Computed values

With DFT (PBEsol), we obtain for PtNiGe2 in P21/c (ε = -3.6% along [001], all other strain components zero) an average nearest-neighbour interatomic distance of 2.359 Å, a minimum first-shell coordination distance d_min of Ni of 2.327 Å and a largest Ni–ligand distance in the first coordination shell of 2.866 Å.
Calculations on a 2D slab of Ga2Ge2S5 (constrained to the Sc2Ge2S5 lattice) with DFT (PBE) yield an average nearest-neighbour interatomic distance of 2.561 Å, a thickness d from the bottommost to the topmost atom of 11.71 Å and an avg. NN distance at the Ga site (6 neighbors) of 2.600 Å.
Calculations on Ba3PbNb2O9 in P63/mmc (+1% biaxial strain in the (0001) plane, other dimensions held) with DFT (PBEsol) yield an average nearest-neighbour interatomic distance of 2.160 Å, a minimum first-shell coordination distance d_min of O of 1.881 Å and a largest O–ligand distance in the first coordination shell of 2.157 Å.
With DFT (PBE), we obtain for LiFeAs in P4/nmm (constrained to the MnFeAs lattice) an average nearest-neighbour interatomic distance of 2.391 Å and an avg. NN distance at the Li site (9 neighbors) of 2.672 Å.
Calculations on CaF2-type CoSi2 (ε = +3% along [110], all other strain components zero) with DFT (LDA) yield an average nearest-neighbour interatomic distance of 2.297 Å, a minimum first-shell coordination distance d_min of Co of 2.297 Å and a largest Co–ligand distance in the first coordination shell of 2.317 Å.
With PBE+D3(BJ), we obtain for CdHgBr2I2 in P-4m2 (ε = +1% along [110], all other strain components zero) an average nearest-neighbour interatomic distance of 2.745 Å, a minimum first-shell coordination distance d_min of Cd of 2.807 Å and a largest Cd–ligand distance in the first coordination shell of 2.807 Å.
Calculations on a 2D slab of ordered NbS1.5Te0.5 with DFT (PBE) yield an average nearest-neighbour interatomic distance of 2.523 Å, a thickness d from the bottommost to the topmost atom of 3.596 Å, an a-axis lattice constant of 3.354 Å, a b-axis lattice constant of 5.969 Å and an avg. NN distance at the Nb site (6 neighbors) of 2.570 Å.
With DFT (r2SCAN), we obtain for SnCdSi2O6 in C2/c (on the lattice of SnZnSi2O6) an average nearest-neighbour interatomic distance of 1.743 Å and an avg. NN distance at the Cd site (4 neighbors) of 2.257 Å.
Calculations on AuAlTeSe in P4/nmm (-1.5% (001) biaxial strain, out-of-plane dimension fixed) with rev-vdW-DF2 yield an average nearest-neighbour interatomic distance of 2.607 Å, a minimum first-shell coordination distance d_min of Au of 2.665 Å and a largest Au–ligand distance in the first coordination shell of 2.665 Å.
With DFT (PBEsol), we obtain for NiO in P63mc (constrained to the ZnO lattice) an average nearest-neighbour interatomic distance of 1.931 Å and an avg. NN distance at the Ni site (4 neighbors) of 1.971 Å.
Calculations on Na2OsO4 in P-62m (-3.6% (0001) biaxial strain, out-of-plane dimension fixed) with DFT (PBE) yield an average nearest-neighbour interatomic distance of 2.020 Å, a minimum first-shell coordination distance d_min of Na of 2.231 Å and a largest Na–ligand distance in the first coordination shell of 2.724 Å.
With DFT (r2SCAN), we obtain for GeBiSbTe4 in I-4m2 (on the lattice of SnBiSbTe4) an average nearest-neighbour interatomic distance of 3.074 Å and an avg. NN distance at the Ge site (6 neighbors) of 3.098 Å.
With DFT (PBEsol), we obtain for AlTaO4 in Cmc21 (+2.25% biaxial strain in the (001) plane, other dimensions held) an average nearest-neighbour interatomic distance of 1.856 Å, a minimum first-shell coordination distance d_min of Al of 1.811 Å and a largest Al–ligand distance in the first coordination shell of 1.953 Å.
With DFT (PBEsol), we obtain for Sc2InGa3N6 in Pm (+1.5% (010) biaxial strain, out-of-plane dimension fixed) an average nearest-neighbour interatomic distance of 2.158 Å, a minimum first-shell coordination distance d_min of Sc of 2.197 Å and a largest Sc–ligand distance in the first coordination shell of 2.318 Å.
With DFT (PBEsol), we obtain for Tl2CO in P3m1 (constrained to the In2CO lattice) an average nearest-neighbour interatomic distance of 2.186 Å and an avg. NN distance at the Tl site (4 neighbors) of 2.204 Å.
Calculations on a 2D slab of Pt3CuSe4 with DFT (PBE) yield an average nearest-neighbour interatomic distance of 2.469 Å, a thickness d from the bottommost to the topmost atom of 1.550 Å, an a-axis lattice constant of 6.714 Å and an avg. NN distance at the Cu site (4 neighbors) of 2.479 Å.
With DFT (PBEsol), we obtain for InGa5Sc2N8 in P-42m (ε = +2% along [001], all other strain components zero) an average nearest-neighbour interatomic distance of 2.003 Å, a minimum first-shell coordination distance d_min of Ga of 1.976 Å and a largest Ga–ligand distance in the first coordination shell of 1.982 Å.
Calculations on Y2InN3 in P-3m1 (constrained to the Sc2InN3 lattice) with DFT (PBEsol) yield an average nearest-neighbour interatomic distance of 2.255 Å and an avg. NN distance at the Y site (6 neighbors) of 2.278 Å.
Calculations on sphalerite-type CdSe with DFT (PBEsol) yield an average nearest-neighbour interatomic distance of 2.631 Å, an a-axis lattice constant of 6.076 Å and an avg. NN distance at the Cd site (4 neighbors) of 2.631 Å. Experimentally, it has a = 6.05 Å (β (cubic)).
With PBE+D3(BJ), we obtain for ScNbSe4 in P-6m2 (+2.4% (0001) biaxial strain, out-of-plane dimension fixed) an average nearest-neighbour interatomic distance of 2.662 Å, a minimum first-shell coordination distance d_min of Sc of 2.699 Å and a largest Sc–ligand distance in the first coordination shell of 2.699 Å.
Calculations on fergusonite YNbO4 in C2/c (-2.4% uniaxial strain along [100], other dimensions held) with DFT (PBEsol) yield an average nearest-neighbour interatomic distance of 1.946 Å, a minimum first-shell coordination distance d_min of O of 1.850 Å and a largest O–ligand distance in the first coordination shell of 1.935 Å.
Calculations on FeCoPt in I4mm with DFT (PBEsol) (remark: doubtful) yield an average nearest-neighbour interatomic distance of 2.490 Å and a c lattice constant of 10.33 Å.
Calculations on Ni6AlGe in P4/mmm (+3.6% shear strain between [001] and [110]) with DFT (PBE) yield an average nearest-neighbour interatomic distance of 2.493 Å, a minimum first-shell coordination distance d_min of Ge of 2.491 Å and a largest Ge–ligand distance in the first coordination shell of 2.563 Å.
With DFT (PBEsol), we obtain for SnGeSi2O8 in Cmm2 (ε = +3.6% along [100], all other strain components zero) an average nearest-neighbour interatomic distance of 1.825 Å, a minimum first-shell coordination distance d_min of Si of 1.790 Å and a largest Si–ligand distance in the first coordination shell of 1.907 Å.